First-principles data

Within r2SCAN meta-GGA, matlockite-type yttrium oxide chloride (face: (0 0 1)) is found to have a share of the equilibrium shape on {001} of 68 %.
Within r2SCAN meta-GGA, La2O2ICl (space group #99) (face: (0 0 1)) is found to have a share of the equilibrium shape on {001} of 76 %.